DFT results

Compound	Symmetry	System	Theory	Remark	me* [mₑ]	expt.
orthorhombic SiSe2	-	+3% biaxial strain in the (100) plane, other dimensions held	GLLB-SC	-	0.80	-
Ga2AlBN4	No. 6	-	vdW-DF	-	0.32	-
ordered In0.5Ga0.125Al0.375N	No. 8	-	DFT (PBE)	-	0.13	-
HgIn2Se4 (mercury indium selenide)	No. 39	-	DFT (PBEsol)	doubtful: the gap is so narrow that the bands may be inverted	0.05	-
ordered In0.5Al0.5P	No. 156	-	DFT-LDA	-	0.37	-
ordered MgSn0.5Si0.5Sb2	No. 82	-	DFT (PBEsol)	doubtful	0.32	-
B2NP	No. 156	-	r2SCAN meta-GGA	-	0.41	-
CuI (copper iodide)	No. 156	-	GLLB-SC	-	0.23	CuI (F-43m): electron mass = 0.33 m_e (from emission band temperature shift, exciton-electron collision emission)
Na2Ta2O3S3	No. 146	-	DFT (PBE)	doubtful	0.79	-
SnZnO2	P4mm	-	DFT-LDA	-	0.47	-
beta-NaS	P63/mmc	-	DFT (PBEsol)	-	0.49	-
Tl4V2O7	P-3m1	+2% uniaxial strain along [1-100], other dimensions held	DFT (PBE)	doubtful	1.34	-
Pb2GeSe3	P-3m1	-	DFT (PBE)	doubtful: the gap is so narrow that the bands may be inverted	0.11	-
ordered Ge0.125Si0.875	No. 160	-1.5% biaxial strain in the (0001) plane	GFN1-xTB (tight binding)	-	0.33	-
B1 CsI	-	-	revPBE	-	0.36	CsI (CsCl type, Pm-3m): electron mass = 0.96 m_e (polaron mass)
AlB5As6	No. 38	-	DFT-LDA	-	0.14	-